DFT results

We ran r2SCAN on Sc3P2 (space group Pnma) and found that its atomic volume is 19 Å^3/atom.